Simulation summary

OsRbF<sub>6</sub> [R-3m], at the lattice parameters of CsOsF<sub>6</sub>; DFT-HSE06 (remark: doubtful: two programs disagree under PBEsol); ⟨d⟩ from the Rb site to its 12 NNs: 3.293 angstrom